First-principles data

formula	space group	functional	formation energy from the elements [eV per atom]
AlInS2	Pmn21	DFT (PBEsol)	-0.69
Cu6Au5Ni	Cmmm	r2SCAN meta-GGA	-0.03